Simulation summary

m-ZrO₂, substitutional ruthenium on the zirconium site (RuZr), charge +1, spin 3/2, about C1 symmetry, nucleus: O with 1 Ru at 2.04 Å and 3 Zr at 2.19 to 2.34 Å, 2.04 Å from the atom with the most spin | PBEsol on HSE06 geometries | isotropic ¹⁷O HFCC -2.81 MHz | ¹⁷O anisotropic HFCC A_aniso (A∥ = A_iso + 2A_aniso) 2.82 MHz | nuclear quadrupole coupling constant of ¹⁷O -3.03 MHz | Voronoi spin population of the atom 0.096 electrons
corundum (Al₂O₃), silicon–gallium complex (SiAl–GaAl), charge 0, spin 1/2, about C3 symmetry, nucleus: O with 1 Si at 1.81 Å and 2 Al at 1.83 to 1.88 Å, 2.36 Å from the atom with the most spin, mean of 3 alike | DFT-HSE06 (remark: this charge is never the stable one) | isotropic ¹⁷O HFCC -45.7 MHz | ¹⁷O anisotropic HFCC A_aniso (A∥ = A_iso + 2A_aniso) -5.03 MHz | nuclear quadrupole coupling constant of ¹⁷O 3.74 MHz | η_Q 0.85 | Voronoi spin population of the atom 0.038 electrons | integrated s spin density inside the atomic PAW sphere 0.005 electrons
rutile SnO₂, substitutional nickel on the tin site (NiSn), charge +1, spin 1/2, about C2v symmetry, nucleus: O with 1 Ni at 1.85 Å and 2 Sn at 2.11 Å, 3.78 Å from the atom with the most spin | r2SCAN on HSE06 geometries (remark: in a test radical the isotropic part was over 25% off the all-electron value) | isotropic ¹⁷O HFCC 0.22 MHz | ¹⁷O anisotropic HFCC A_aniso (A∥ = A_iso + 2A_aniso) 5.39 MHz
m-HfO₂, substitutional lead on the hafnium site (PbHf), charge -1, spin 1/2, about C1 symmetry, nucleus: O with 3 Hf at 2.08 to 2.21 Å and 1 Pb at 2.40 Å, 2.4 Å from the atom with the most spin | PBEsol on HSE06 geometries (remark: this charge is never the stable one) | isotropic ¹⁷O HFCC -34.7 MHz | ¹⁷O anisotropic HFCC A_aniso (A∥ = A_iso + 2A_aniso) -7.96 MHz | nuclear quadrupole coupling constant of ¹⁷O -1.32 MHz | Voronoi spin population of the atom 0.060 electrons
HfZrO₄ [Pc], tungsten–magnesium complex (WHf–MgHf), polar orthorhombic phase, Hf and Zr in alternate (001) planes, charge +1, spin 1/2, about C1 symmetry, nucleus: O with 2 Zr at 2.04 to 2.12 Å and 1 Hf at 2.16 Å, 2.8 Å from the atom with the most spin | r2SCAN on HSE06 geometries (remark: in a test radical the isotropic part was over 25% off the all-electron value) | isotropic ¹⁷O HFCC -6.35 MHz | ¹⁷O anisotropic HFCC A_aniso (A∥ = A_iso + 2A_aniso) -5.13 MHz
MgO [Fm-3m], Ga on Mg's site next to a vacancy of Mg, charge 0, spin 1/2, about Cs symmetry, nucleus: O with 6 Mg at 2.08 to 2.15 Å, 2.95 Å from the atom with the most spin | PBEsol on HSE06 geometries (remark: HSE06, which gave the structure, may spread the hole too far) | isotropic ¹⁷O HFCC -0.70 MHz | ¹⁷O anisotropic HFCC A_aniso (A∥ = A_iso + 2A_aniso) -4.63 MHz | nuclear quadrupole coupling constant of ¹⁷O -0.58 MHz | Voronoi spin population of the atom 0.028 electrons
cubic In₂O₃, substitutional arsenic on the oxygen site (AsO), charge +2, spin 1/2, about C1 symmetry, nucleus: O with 4 In at 2.12 to 2.25 Å, 2.95 Å from the atom with the most spin | r2SCAN on HSE06 geometries (remark: this charge is never the stable one; in a test radical the isotropic part was over 25% off the all-electron value) | isotropic ¹⁷O HFCC -19.4 MHz | ¹⁷O anisotropic HFCC A_aniso (A∥ = A_iso + 2A_aniso) -9.90 MHz
alpha-quartz GeO₂, hafnium–fluorine complex (HfGe–FO), charge 0, spin 1/2, about C1 symmetry, nucleus: O with 2 Ge at 1.74 to 1.77 Å, 1.77 Å from the atom with the most spin, the higher in isotropic coupling's size of 2 such | r2SCAN on HSE06 geometries (remark: this charge is never the stable one; in a test radical the isotropic part was over 25% off the all-electron value) | isotropic ¹⁷O HFCC -74.2 MHz | ¹⁷O anisotropic HFCC A_aniso (A∥ = A_iso + 2A_aniso) -24.2 MHz
beta-Ga₂O₃, vacancy–calcium complex (VO–CaGa), charge +2, spin 1/2, on the Ga site with 4 O at a mean 1.84 Å and the O site with 3 Ga at a mean 1.91 Å, about C1 symmetry, nucleus: O with 3 Ga at 1.85 to 1.99 Å, 2.58 Å from the atom with the most spin | r2SCAN on HSE06 geometries (remark: in a test radical the isotropic part was over 25% off the all-electron value) | isotropic ¹⁷O HFCC -32.4 MHz | ¹⁷O anisotropic HFCC A_aniso (A∥ = A_iso + 2A_aniso) -25.7 MHz
B4 ZnO, sodium–lithium complex (NaZn–LiZn), charge -1, spin 1/2, about C1 symmetry, nucleus: O with 1 Li at 1.93 Å and 3 Zn at 1.93 to 1.95 Å, 2.92 Å from the atom with the most spin | DFT-HSE06 | isotropic ¹⁷O HFCC -9.63 MHz | ¹⁷O anisotropic HFCC A_aniso (A∥ = A_iso + 2A_aniso) -9.15 MHz | nuclear quadrupole coupling constant of ¹⁷O 2.56 MHz | η_Q 0.30 | Voronoi spin population of the atom 0.051 electrons | integrated s spin density inside the atomic PAW sphere 0.002 electrons
α-quartz SiO2 [P3221], S on O's site next to interstitial O, charge +1, spin 1/2, about C1 symmetry, nucleus: O with 1 S at 1.57 Å and 1 Si at 1.69 Å, 1.57 Å from the atom with the most spin | DD-PBE0 on HSE06 geometries | isotropic ¹⁷O HFCC -30.3 MHz | ¹⁷O anisotropic HFCC A_aniso (A∥ = A_iso + 2A_aniso) -38.0 MHz | nuclear quadrupole coupling constant of ¹⁷O -8.62 MHz | Voronoi spin population of the atom 0.200 electrons
cubic Y₂O₃, hydrogen–germanium complex (Hᵢ–Ge_Y), charge +1, spin 1/2, on the Y site with 6 O at a mean 2.28 Å, about C1 symmetry, nucleus: O with 1 Ge at 1.81 Å and 3 Y at 2.33 to 2.53 Å, 1.81 Å from the atom with the most spin | r2SCAN on HSE06 geometries (remark: this charge is never the stable one; in a test radical the isotropic part was over 25% off the all-electron value) | isotropic ¹⁷O HFCC -32.6 MHz | ¹⁷O anisotropic HFCC A_aniso (A∥ = A_iso + 2A_aniso) -11.0 MHz